Calculated properties

Crystal  Space group  System  Functional  Remark  Highest zone-center phonon [cm⁻¹]
Ba4AuZn  P4/mmm, tetragonal  -  GGA-PBEsol  without LO-TO splitting  110
ScTaO4 (scandium tantalate)  I41/amd, tetragonal  -  PET-OMAD-S (machine-learned potential)  without LO-TO splitting  935
BaAg2Sn3  P6/mmm, hexagonal  -  GGA-PBEsol  without LO-TO splitting  161
Nb3Ru  Immm, orthorhombic  -  HSE  without LO-TO splitting  268
BaLaTe2  R-3m, rhombohedral  (0001)-plane biaxial strain: +2%  HSE  without LO-TO splitting  132
gamma-CuTi-type TiAg  -  -  HSE  without LO-TO splitting  318
PbHgS2  Pmn21  at 1 GPa  GGA-PBEsol  without LO-TO splitting  263
In2Ga2PAs3  P3m1, trigonal  under an applied pressure of 2 GPa  PET-MAD-S 1.6 (machine-learned potential)  without LO-TO splitting  335